{"compound": "Zr3Ba4O10", "space_group": "I4/mmm, no. 139", "system": "at 300 K", "method": "DFT-r2SCAN", "median free path ℓ of the phonons that carry heat [nm]": 2.9, "median group velocity of heat-carrying phonons [km/s]": 3.0, "median lifetime of the phonons responsible for heat conduction [ps]": 1.1}
{"compound": "Ca2NbMoO6", "space_group": "P21/c", "system": "at 300 K", "method": "r²SCAN+U", "median free path ℓ of the phonons that carry heat [nm]": 38, "median group velocity of heat-carrying phonons [km/s]": 3.7, "median lifetime of the phonons responsible for heat conduction [ps]": 8.1}
{"compound": "SnYF7", "space_group": "P21/c, no. 14", "system": "at 600 K", "method": "DFT-r2SCAN", "median free path ℓ of the phonons that carry heat [nm]": 9.0, "median group velocity of heat-carrying phonons [km/s]": 2.9, "median lifetime of the phonons responsible for heat conduction [ps]": 3.2}
{"compound": "rock salt SrPo", "system": "at 600 K", "method": "r²SCAN+rVV10", "median free path ℓ of the phonons that carry heat [nm]": 15, "median group velocity of heat-carrying phonons [km/s]": 1.5, "median lifetime of the phonons responsible for heat conduction [ps]": 9.4}
{"compound": "LiGeTaO5", "space_group": "P21/c, no. 14", "system": "at 300 K", "method": "DFT-r2SCAN", "median free path ℓ of the phonons that carry heat [nm]": 30, "median group velocity of heat-carrying phonons [km/s]": 2.8, "median lifetime of the phonons responsible for heat conduction [ps]": 9.0}
{"compound": "CoFeO5P", "space_group": "Pnma, no. 62", "system": "at 600 K", "method": "r²SCAN+U", "median free path ℓ of the phonons that carry heat [nm]": 8.6, "median group velocity of heat-carrying phonons [km/s]": 3.3, "median lifetime of the phonons responsible for heat conduction [ps]": 2.4}
{"compound": "Ba5TeSe4", "space_group": "Immm, no. 71", "system": "at 600 K", "method": "r²SCAN+rVV10", "median free path ℓ of the phonons that carry heat [nm]": 14, "median group velocity of heat-carrying phonons [km/s]": 1.7, "median lifetime of the phonons responsible for heat conduction [ps]": 8.2}
{"compound": "Fe5Sr4BaO15", "space_group": "P4/mmm, no. 123", "system": "at 300 K", "method": "r²SCAN+U", "median free path ℓ of the phonons that carry heat [nm]": 11, "median group velocity of heat-carrying phonons [km/s]": 3.7, "median lifetime of the phonons responsible for heat conduction [ps]": 3.5}
{"compound": "TiK2Si3O9", "space_group": "P63/m, no. 176", "system": "at 300 K", "method": "DFT-r2SCAN", "median free path ℓ of the phonons that carry heat [nm]": 2.6, "median group velocity of heat-carrying phonons [km/s]": 2.8, "median lifetime of the phonons responsible for heat conduction [ps]": 1.3}
{"compound": "Mg2MnAsO6", "space_group": "P1", "system": "at 300 K", "method": "r²SCAN+U", "median free path ℓ of the phonons that carry heat [nm]": 46, "median group velocity of heat-carrying phonons [km/s]": 4.5, "median lifetime of the phonons responsible for heat conduction [ps]": 8.8}
{"compound": "CaNi2O3(O2)", "space_group": "Pmmn", "system": "at 600 K", "method": "r²SCAN+U", "median free path ℓ of the phonons that carry heat [nm]": 20, "median group velocity of heat-carrying phonons [km/s]": 3.5, "median lifetime of the phonons responsible for heat conduction [ps]": 4.6}
{"compound": "AlGaMgTe4", "space_group": "I-4, no. 82", "system": "at 600 K", "method": "r²SCAN+rVV10", "median free path ℓ of the phonons that carry heat [nm]": 33, "median group velocity of heat-carrying phonons [km/s]": 1.8, "median lifetime of the phonons responsible for heat conduction [ps]": 18}